According to DD-r2SCAN, a Ga self-interstitial in 3C-gallium phosphide (μ_tot(q = +1) = 0 μB, μ_tot(q = 0) = 1 μB) (remark: one charge is never the lowest (negative U); one vibration describes it poorly; from an extrapolated curve; such barriers missed their lab check, and real ones can be far lower) has a classical capture barrier from the configuration-coordinate curves (electron capture at charge +1) of 0.18 eV and a Marcus capture barrier (electron capture at charge +1) of 0.09 eV.
At the DD-r2SCAN level, C on Al's site next to a vacancy of O in alpha-Al2O3 in R-3c (net spin 0 μB at charge +3 and 1 μB at charge +2, in a metastable form at charge +2) (remark: it has rearranged away from the named sites; one charge is never the lowest (negative U); an unsure charge correction; from an extrapolated curve; such barriers missed their lab check, and real ones can be far lower) shows a classical capture barrier from the configuration-coordinate curves (electron capture at charge +3) of 1.65 eV.
According to HISS, a Cd–vacancy defect pair (Cd_Ga–V_Ga) in hexagonal gallium nitride (spin magnetic moments of 2 and 3 μB in charge states 0 and -1, respectively, metastable in charge state 0) (remark: the same atoms are lower as another defect; may be a broken-symmetry spin state; the spin is unsure; the carrier's state changes on the way, so the curve is extrapolated; the carrier changes its orbital on the way; from an extrapolated curve; such barriers missed their lab check, and real ones can be far lower) has a classical capture barrier from the configuration-coordinate curves (electron capture at charge 0) of 1.29 eV.
At the r2SCAN level, a Se-for-O substitution in bixbyite indium oxide in Ia-3 (μ_tot(q = +1) = 1 μB, μ_tot(q = 0) = 0 μB) (remark: one charge is never the lowest (negative U); the host also self-traps holes; from an extrapolated curve; such barriers missed their lab check, and real ones can be far lower) shows a classical capture barrier from the configuration-coordinate curves (hole capture at charge 0) of 0.00 eV.
At the HSE06 level, a Ba–H defect pair (Ba_Hf–H_i) in monoclinic hafnium oxide (spin magnetic moments of 1 and 0 μB in charge states 0 and -1, respectively, metastable in charge state -1) (remark: one charge is never the lowest (negative U); the host also self-traps holes; from an extrapolated curve; such barriers missed their lab check, and real ones can be far lower) shows a classical capture barrier from the configuration-coordinate curves (hole capture at charge -1) of 0.01 eV.
According to r2SCAN, a Li-for-Al substitution in w-aluminum nitride (spin magnetic moments of 3 and 2 μB in charge states +1 and 0, respectively, metastable in charge state 0) (remark: the spin is unsure; the carrier changes its orbital on the way; such barriers missed their lab check, and real ones can be far lower) has a classical capture barrier from the configuration-coordinate curves (hole capture at charge 0) of 0.09 eV.
At the HISS level, an As monovacancy in zinc-blende aluminum arsenide in F-43m (μ_tot(q = 0) = 1 μB, μ_tot(q = -1) = 0 μB) (remark: one charge is never the lowest (negative U); such barriers missed their lab check, and real ones can be far lower) shows a classical capture barrier from the configuration-coordinate curves (electron capture at charge 0) of 0.03 eV, a Marcus capture barrier (electron capture at charge 0) of 0.03 eV and a Marcus capture barrier (hole capture at charge -1) of 0.33 eV.
At the HISS level, a Ca-for-Y substitution in cubic yttrium oxide (6-fold O-coordinated Y site, mean distance 2.28 Å, total magnetic moment 1 μB for q = 0 and 0 μB for q = -1) (remark: the same atoms are lower as another defect; the host also self-traps holes; from an extrapolated curve; such barriers missed their lab check, and real ones can be far lower) shows a classical capture barrier from the configuration-coordinate curves (hole capture at charge -1) of 0.01 eV and a Marcus capture barrier (hole capture at charge -1) of 0.01 eV.